Calculated properties

According to r²SCAN+U, CuCoF₆ (P1̄) has an elastic tensor component C11 of 81.3 GPa, an elastic tensor component C12 of -12.1 GPa, an elastic tensor component C13 of 35.7 GPa, an elastic tensor component C22 of 81.3 GPa, an elastic tensor component C23 of 39.2 GPa and an elastic tensor component C33 of 132 GPa. According to r²SCAN+U, ZnFeSnO4 (Imma) has an elastic tensor component C11 of 221 GPa, an elastic tensor component C12 of 92.2 GPa, an elastic tensor component C13 of 124 GPa, an elastic tensor component C22 of 311 GPa, an elastic tensor component C23 of 130 GPa and an elastic tensor component C33 of 223 GPa. At the DFT-r2SCAN level, CaCuF₆ (P1̄) shows an elastic tensor component C11 of 88.2 GPa, an elastic tensor component C12 of 25.8 GPa, an elastic tensor component C13 of 31.8 GPa, an elastic tensor component C22 of 70.9 GPa, an elastic tensor component C23 of 42.6 GPa and an elastic tensor component C33 of 81.3 GPa. According to r²SCAN+U, BaCoF₄ (Cc) has an elastic tensor component C44 of 17.6 GPa, an elastic tensor component C55 of 40.4 GPa, an elastic tensor component C66 of 27.4 GPa, an elastic tensor component C15 of 0.5 GPa, an elastic tensor component C25 of -0.8 GPa and an elastic tensor component C35 of -0.1 GPa. According to r²SCAN+U, Mg3FeAl8Si10O36 (C2) has an elastic tensor component C11 of 212 GPa, an elastic tensor component C12 of 101 GPa, an elastic tensor component C13 of 98.2 GPa, an elastic tensor component C22 of 220 GPa, an elastic tensor component C23 of 93.4 GPa and an elastic tensor component C33 of 184 GPa. According to r²SCAN+rVV10, C10H6Cl2N2S2 (P-1) has an elastic tensor component C11 of 17.0 GPa, an elastic tensor component C12 of 6.6 GPa, an elastic tensor component C13 of 12.7 GPa, an elastic tensor component C22 of 21.7 GPa, an elastic tensor component C23 of 7.7 GPa and an elastic tensor component C33 of 38.2 GPa. At the DFT-r2SCAN level, SrFe₂Ge₂ (C2/m) shows an elastic tensor component C46 of 4.9 GPa. According to r²SCAN+rVV10, BaP₂ (P2₁/c) has an elastic tensor component C46 of 1.0 GPa. According to DFT-r2SCAN, BaSrP2O7 (Pnma) has an elastic tensor component C11 of 130 GPa, an elastic tensor component C12 of 40.3 GPa, an elastic tensor component C13 of 39.4 GPa, an elastic tensor component C22 of 101 GPa, an elastic tensor component C23 of 36.7 GPa and an elastic tensor component C33 of 95.0 GPa. According to r²SCAN+rVV10, Sr3GeO (Pnma) has an elastic tensor component C44 of 36.2 GPa, an elastic tensor component C55 of 38.5 GPa and an elastic tensor component C66 of 38.3 GPa. According to DFT-r2SCAN, Ag₂PdGaF₆ (P1̄) has an elastic tensor component C11 of 112 GPa, an elastic tensor component C12 of 77.8 GPa, an elastic tensor component C13 of 58.2 GPa, an elastic tensor component C22 of 105 GPa, an elastic tensor component C23 of 51.4 GPa and an elastic tensor component C33 of 75.0 GPa. According to DFT-r2SCAN, Sr₃Ta₂O₈ (C2/c) has an elastic tensor component C46 of 3.3 GPa.